| Compound | Space group | System | Method | Result |
|---|---|---|---|---|
| La2RuPd | P4/mmm | - | mBEEF | average volume per atom 23 Å³/atom |
| Ba₃Hf₂ZrO₉ | No. 65 | - | AK13 | theoretical smallest direct gap 4.364 eV |
| TaZr2 | P6/mmm | - | DFT (PBEsol) | lowest optical phonon frequency at Γ (imaginary shown as negative) 49.22 cm-1 |
| Co₃NiF₄Br₄ | No. 8 | - | r2SCAN meta-GGA | magnetic moment 0.9 Bohr magnetons per atom |
| MnC2 | P6/mmm | on the lattice of MnB2 | r²SCAN+rVV10 | density of states N(E) averaged over approximately EF ± 0.4 eV 0.526 states/eV per atom; largest single-site spin moment (m_max) 3.529 μB |
| VNbCN | No. 109 | - | mBEEF | formation energy from the elements -0.8 eV atom⁻¹ |
| Sb₂Al₂N₃P | No. 156 | - | r2SCAN meta-GGA | density 4.974 g/cm³; mean nearest-neighbour (NN) spacing 2.131 Å; cell parameter a 3.118 Å; c-axis lattice parameter 14.69 Å; mean distance between the Sb site and its first-shell neighbors 2.598 Å |
| AgCuCdSnSe₄ | No. 82 | - | DFT (PBEsol) | bulk modulus B 58 GPa |
| Ga₂B₂AsPSb₂ | No. 5 | - | r2SCAN meta-GGA | average volume per atom 20 Å³/atom |
| Ag2Al2Se3Te | C2 | - | r2SCAN meta-GGA | electron effective mass m* 0.16 m₀ |
| CaSc₂ZrO₆ | No. 146 | - | DFT (PBEsol) | average volume per atom 12 Å³/atom |
| wurtzite gallium mononitride | No. 186 | +1% biaxial strain in the (10-10) plane | r2SCAN meta-GGA | E_strained − E_unstrained 2.625 meV per atom; half-trace of the in-plane stress tensor (compression negative) 3.921 GPa |